Computed values

When the band of the bend of CH bonded to two C and Ru (the 5th highest in wavenumber of 6 such; 2 modes per cell) at the reacting site before the step O-Ru(C5H5)(CO)2* + H2O → O-Ru(OH)(CO)2* + CpH (earlier: RuCpEt(CO)2 binds at O-H and loses Et as C2H6) on α-cristobalite SiO₂(101) with a single-silanol density of 4.9 nm⁻² (1.6 nm² surface cell) is calculated with r2SCAN+rVV10 (remark: such values missed their lab check in r2SCAN+rVV10), the harmonic wavenumber of the band's lowest mode is 936 cm-1 and the harmonic wavenumber of the band's highest mode is 950 cm-1.

When the Ba-Ta pair (Ba_Hf–Ta_Hf) in baddeleyite-type hafnium dioxide (charge 0, spin 1/2, about C1 symmetry, nucleus: O with 3 Hf at 2.05 to 2.12 Å, 2.67 Å from the atom with the most spin) is calculated with r2SCAN on HSE06 geometries (remark: this charge is never the stable one; in a test radical the isotropic part was over 25% off the all-electron value), the isotropic ¹⁷O hyperfine coupling a is -7.54 MHz and the axial ¹⁷O hyperfine coupling b (A∥ = a + 2b) is -4.78 MHz.

When CH₃CHCHC(CH₃)O adsorbed on the Al-terminated Ni₂Al₃(101̄1) surface is calculated with optB88-vdW//rev-vdW-DF2 (remark: the same calculation in rev-vdW-DF2 missed its lab check on binding energies), the harmonic free energy of adsorption at 10 Pa (200 °C) is -1.81 eV, the harmonic free energy of adsorption at 10 Pa (300 °C) is -1.51 eV and the harmonic free energy of adsorption at 10 Pa (400 °C) is -1.21 eV.

We ran HISS on interstitial oxygen close to the interface of o-HfO₂(100) with amorphous SiO₂ (0.1 Å into the orthorhombic HfO2 from interface 1, bonded to 4 Hf at charge +1, bonded to 3 Hf at charge -2, Fermi level at the VBM of orthorhombic HfO2, against O2 molecules) (remark: one site in one model; the defect moves or rebonds away from this site; not checked against measurements) and found that its formation energy (charge +1) is -1.17 eV and its formation energy (charge 0) is 1.09 eV.

When the reaction Rh(EtCp)(chd)* + H* → Rh(chd)* + EtCpH* on Rh(211) (EtCpH: 1-ethylcyclopentadiene, chd: 1,3-cyclohexadiene) is calculated with r2SCAN+rVV10//rev-vdW-DF2 (remark: the same calculation in rev-vdW-DF2 missed its lab check; an adsorbate's ring lies on the surface, and has nearly left its metal; the path may rise further; only an estimate, as no saddle converged; the slab's lower magnetic state isn't used), the activation barrier from the separately adsorbed reactants is 3.00 eV.

When an extra Fe atom in OSG (SiCOH) in which one quarter of the bridges are CH₂ (q = 0, cell-to-cell mean) is calculated with DD-PBE0 on r2SCAN geometries (remark: not checked against measurements; the glass is a bond-switching model; an electronic state is unsure; a lower path may be missing), the barrier to migrate 10 Å from its lowest site is 2.78 eV.

We ran r2SCAN+rVV10 on the etch step (*Si)3SiF + NF3(g) → (*Si)2SiF2 + *Si(NF2) (NF3 breaking the Si-Si back bond) on Si(111), with one F on each top Si atom (1.15 nm² cell) (remark: a ligand bridges two atoms, which the equation doesn't show; other bonds change too) and found that its zero-point correction to the reaction energy (from the separated reactants to the product) is 0.00 eV.

When interstitial F in amorphous InGaZnO4 of low density (4.75 g/cm³) (at a site where it rests at charge -1 as a fluoride ion, with F bonded to Zn at 1.93 Å, In at 2.25 Å, Fermi level at the conduction band minimum, against ½F2) is calculated with DFT (r2SCAN) (remark: a learned potential made the glass; not checked against measurements; one site in one model), the formation energy (charge -1) is -3.68 eV.

We ran r2SCAN on r2SCAN+rVV10 geometries on a C atom (bonded to 3 H and C; one of 8 alike) of intact adsorbed Hf(OiPr)4 on clean Mo(110) surface (areal coverage of 0.65 per square nanometer) and found that its Bader charge of C (ground state) is 0.05 e, its Bader charge of C (with the core hole, counting its charge) is -1.11 e, its adsorbate's gain of Bader electrons with the core hole (which overstates the charge transfer) is 0.46 and its range of the initial-state C 1s shifts over the like atoms (highest less lowest) is 0.53 eV.

When an isolated slab with 6 metal-atom layers built from bulk P21/c Hf₀.₅Zr₀.₅O₂ in the (001) orientation (Hf and Zr in alternate planes, 2×1 cell, bare, doped with 1 La for Hf and 1 F for O per 53 Å² cell, dopants in the middle layers) is calculated with one-shot HSE06 on r2SCAN+rVV10 orbitals and geometries (remark: not checked against measurements; the k-mesh can miss a band edge), the ionisation energy (face with the higher vacuum level before doping) is 8.56 eV, the ionisation energy (face with the lower vacuum level before doping) is 8.12 eV, the electron affinity (face with the higher vacuum level before doping) is 3.32 eV, the electron affinity (face with the lower vacuum level before doping) is 2.88 eV and the computed band gap (counting any surface states) is 5.24 eV.

When a Ga atom (neighbours O at 1.83, 1.94, 2.03 and 2.06 Å; H at 1.62 Å; nearest metal Ga at 3.06 Å; 1.62 Å from the defect) at an O vacancy holding two H (charge 0; as two H on metals; the missing O was bonded to 3 Ga; nearest metals Ga at 1.6 Å, Ga at 2.0 Å, Ga at 2.1 Å, Ga at 3.0 Å and Ga at 3.6 Å) in amorphous Ga₂O₃ is calculated with DFT (r2SCAN) (remark: such values missed their lab check; a learned potential made the glass), the quadrupole coupling C_Q of ⁷¹Ga is -35.1 MHz and the field-gradient asymmetry η is 0.31.

We ran DFT (r2SCAN) on Ga on Al's site next to interstitial N in wurtzite AlN [P63mc] (in its lowest form at each charge) (remark: not checked against measurements) and found that its relaxation volume (charge +1, Fermi level at the valence band top) is 13.6 Å³, its relaxation volume (charge +1, Fermi level at the conduction band bottom) is 20.3 Å³, its slope of the formation energy with tensile biaxial strain in the (001) plane (charge +1, Fermi level at the valence band top) is -164 meV/%, its slope of the formation energy with tensile strain under uniaxial stress along [100] (charge +1, Fermi level at the valence band top, minimum over orientations) is -79 meV/% and its slope of the formation energy with tensile strain under uniaxial stress along [100] (charge +1, Fermi level at the valence band top, maximum over orientations) is -18 meV/%.

When an O atom (bonded to 4 Zn; 3.16 Å from the defect) at an O vacancy (charge +2; the missing O was bonded to 1 In and 3 Zn; nearest metals Zn at 1.7 Å, Zn at 1.9 Å, Zn at 2.5 Å, In at 2.7 Å and Zn at 3.3 Å) in amorphous ternary oxide containing indium and zinc in a mole ratio of 1 to 5 is calculated with DFT (r2SCAN) (remark: such values missed their lab check; a learned potential made the glass; includes a lasting rearrangement of the glass; the sign means little, as η is near 1), the quadrupole coupling C_Q of ¹⁷O is 3.09 MHz and the field-gradient asymmetry η is 0.99.

We ran DFT (r2SCAN) on an H atom (neighbours In at 1.97 Å (which has 3 O), In at 2.07 Å (5 O); nearest O at 2.40 and 2.69 Å) at an O vacancy with one H 2.3 Å away (charge 0; as H on metal; the missing O was bonded to 2 In and 1 Ga; the metals nearest to the vacant site are Ga at 1.7 Å, In at 1.8 Å, In at 2.5 Å, Ga at 2.9 Å and Zn at 3.1 Å) in amorphous InGaZnO_x (In/Ga/Zn molar ratio 2/3/1) (remark: not checked against measurements; a learned potential made the glass; this form is never the stable one in HSE06) and found that its isotropic ¹H hyperfine coupling is 368 MHz, its principal ¹H hyperfine value (smallest in size) is 364 MHz, its principal ¹H hyperfine value (middle in size) is 365 MHz and its principal ¹H hyperfine value (largest in size) is 376 MHz.

We ran hybrid DFT (HSE06) on Ga on Sn's site next to In on Sn's site in rutile SnO2 [P42/mnm] (in its lowest form at each charge) (remark: not checked against measurements) and found that its relaxation volume (charge -1, Fermi level at the valence band top) is 1.3 Å³ and its relaxation volume (charge -1, Fermi level at the conduction band bottom) is -7.5 Å³.

We ran harmonic transition-state theory on RPBE//rev-vdW-DF2 on the reaction AlH(N(CH3)2)* → AlH* + N(CH3)2* on Al-terminated NiAl(100) and found that its log10 of the forward rate constant in s⁻¹ (200 °C) is 6.7, its log10 of the forward rate constant in s⁻¹ (300 °C) is 7.9, its log10 of the forward rate constant in s⁻¹ (400 °C) is 8.8 and its log10 of the backward rate constant in s⁻¹ (300 °C, per site at unit coverages) is 2.8.

We ran HISS on F incorporated on the O sublattice in θ-aluminium oxide [C2/m, monoclinic] (O site, CN = 3 (Al), d_avg = 1.79 Å, M = 1 μB (q = 0), 0 μB (q = -1), metastable at q = -1) (remark: one charge is never the lowest (negative U); such values missed their lab check) and found that its emission width at 0 K (hole capture at charge -1) is 0.75 eV.

When a Ga atom (bonded to 6 O at 1.89 to 2.08 Å) in amorphous InGaZnO_x (In/Ga/Zn molar ratio 1/4/1) (defect-free quenched configuration #7) is calculated with DFT (r2SCAN) (remark: such values missed their lab check; a learned potential made the glass; the sign means little, as η is near 1), the quadrupole coupling C_Q of ⁷¹Ga is -11.0 MHz and the field-gradient asymmetry η is 0.96.

We ran DD-PBE0 on HSE06 geometries on the O-O pair (O_N–O_N) in hexagonal boron nitride (at the measured lattice, charge -1, spin 1/2, about C1 symmetry, nucleus: B with 1 O at 1.41 Å, 1 N at 1.58 Å and 1 B at 1.63 Å, with the most spin) (remark: the sign means little, as η is near 1) and found that its quadrupole coupling eQVzz/h of ¹¹B is 2.28 MHz.

When the band of the C-C stretch of CH bonded to two C and Ru (mixed with the bend of CH bonded to two C and Ru; the higher in wavenumber of 2 such; 2 modes per cell) at the reacting site after the step RuCp2 → Ru(C5H5)* + C5H5* on clean Al(111) surface (1.1 nm² surface cell) is calculated with rev-vdW-DF2 (remark: such values missed their lab check in r2SCAN+rVV10; the product may have lower forms), the harmonic wavenumber (intensity-weighted mean) is 1333 cm-1.

We ran ωB97M-V//ωB97X-D3(BJ) on the gas-phase ligand exchange Mo(CH2CHCH2)4 + Si2H6 → MoH(CH2CHCH2)3 + CH2CHCH2SiH2SiH3 and found that its Eckart tunneling factor at the highest transition state (100 °C) is 1, its Eckart tunneling factor at the highest transition state (200 °C) is 1, its Eckart tunneling factor at the highest transition state (300 °C) is 1 and its Eckart tunneling factor at the highest transition state (400 °C) is 1.

When the La-Si pair (La_Zr–Si_Zr) in monoclinic zirconium oxide (charge 0, spin 1/2, about C1 symmetry, nucleus: Zr with 7 O at 2.03 to 2.24 Å, 2.22 Å from the atom with the most spin) is calculated with hybrid DFT (HSE06) (remark: a lower, rearranged state exists; the isotropic part is numerically unsure by about 3 MHz; the isotropic part lacks core polarization), the principal ⁹¹Zr hyperfine value (smallest in size) is 7.24 MHz, the principal ⁹¹Zr hyperfine value (middle in size) is 7.53 MHz and the principal ⁹¹Zr hyperfine value (largest in size) is 8.90 MHz.

We ran RPBE at r2SCAN's lattice on the Al-vacancy pair (Al_Zn–V_Zn) in cubic zinc(II) sulfide (charge state -1, Cs symmetry) (remark: the defect has a further local mode, which wasn't calculated) and found that its mean distance from Al to 4 S neighbours (for the defect's Al, 64-site cell, one k-point) is 2.274 Å.

When the gas-phase dissociation Zr(NCO)(NMe2)3 → Zr(NMe2)3 + NCO is calculated with ωB97M-V//ωB97X-D3(BJ) (remark: not checked against measurements), the bond dissociation energy at 0 K is 5.46 eV.

We ran PBE0-D3(BJ)//ωB97X-D3(BJ) on the gas-phase reaction Ir(Me-amd)(CO) + SiH₂Cl₂ → Ir(Me-amd)(SiH₂Cl)Cl(CO) (Me-amd: N,N'-dimethylacetamidinate) (remark: the same calculation in ωB97M-V missed its lab check on transition metals' reaction enthalpies) and found that its reaction enthalpy at 298 K is -214.2 kJ/mol.

When the reaction Ru(Me-amd)(CO)* → Ru(CO)* + Me-amd* on Al/Ru-terminated RuAl(110) (Me-amd: N,N'-dimethylacetamidinate) is calculated with rev-vdW-DF2, the Ru-N distance in the transition state (breaking bond) is 2.96 Å, the magnitude of the transition state's imaginary frequency (rigid slab) is 112 cm-1, the net Bader charge on the adsorbate in the transition state is -1.88 e and the zero-point correction to the forward barrier is -0.01 eV.

When Si-terminated hexagonal MoSi₂(101̄1) with one Mo atom 1.2 Å below the surface replaced by Ag (Ag displaced from the lattice site after relaxation) is calculated with RPBE on rescaled rev-vdW-DF2 geometries (remark: the same calculation in rev-vdW-DF2 missed its lab check on pure metals), the substitution energy (Ag taken from solid Ag, Mo returned to solid Mo) is 1.85 eV and the segregation energy (from the like site 4.6 Å deep, negative if this site is favored) is -1.60 eV.

When AlCl3 adsorbed on Al-terminated θ-CuAl2(001) precovered with 6.8 I per nm² (1.46 nm² cell) is calculated with r2SCAN+rVV10//rev-vdW-DF2 (remark: the same calculation in rev-vdW-DF2 missed its lab check on clean surfaces; the surface itself rearranges), the adsorption energy (negative if bound) is -0.83 eV.

When an F atom (bonded to W; accepting 2 H bonds from O) of intact adsorbed WF6 on OH/NH-terminated β-Si₃N₄(0001) with 6.0 OH nm⁻² and 6.0 NH nm⁻² (areal coverage of 0.67 per square nanometer) is calculated with r2SCAN ΔSCF on r2SCAN+rVV10 geometries (remark: not checked against measurements; the surface is metastable, as it has a lower form; a bond of the surface opens), the core-level F 1s binding-energy shift (relative to F bonded to W in gaseous WF6) is -3.08 eV, the initial-state part of the F 1s shift (relative to F bonded to W in gaseous WF6) is -1.98 eV and the final-state (screening) part of the F 1s shift (relative to F bonded to W in gaseous WF6) is -1.10 eV.

We ran r2SCAN+rVV10//rev-vdW-DF2 on the dissociation of adsorbed CH₃CH₂I into adsorbed C₂H₅ and I on the Ru(0001) surface precovered with 1.9 MeCp ligands per nm² (supercell area of 1.59 nm²) (remark: the same calculation in rev-vdW-DF2 missed its lab check on clean surfaces' barriers; any barrier to entering the layer is left out; further bonds break past the saddle) and found that its energy of the transition state relative to the gas-phase reactant is -1.24 eV.

We ran r2SCAN+rVV10 on rev-vdW-DF2 geometries on an ordered monolayer of the phosphonic acid C10H6F17O3P (R-PO(OH)2 → RPO3H* + ½ H2, R = 1H,1H,2H,2H-perfluorodecyl) on bare Co(0001) (2.72 molecules per nm², 1 per cell) (remark: not checked against measurements) and found that its reaction energy per molecule (from the uncoated surface and the gas, negative if favourable) is -2.10 eV and its work function of the uncoated surface is 5.11 eV.

When an In atom (bonded to 6 O; 2.80 Å from the defect) at interstitial H (charge -1; as a hydroxyl; nearest metals In at 2.6 Å, In at 2.8 Å, In at 2.8 Å, In at 2.8 Å and In at 2.8 Å) in amorphous ternary oxide containing indium and zinc in a mole ratio of 5 to 1 is calculated with DFT (r2SCAN) (remark: not checked against measurements; a learned potential made the glass; it may ionize in a larger cell; metals trap two of the electrons, and in HSE06 such forms are almost never as stable as charge +1; includes a lasting rearrangement of the glass; without the cell's charged background, about 0.2 eV higher per unit of positive charge; with the core hole its sign may differ), the initial-state In 1s binding-energy shift (relative to its element's mean in the defect-free film) is -0.32 eV and the initial-state In 1s binding-energy shift (relative to the same atom without the defect) is -0.45 eV.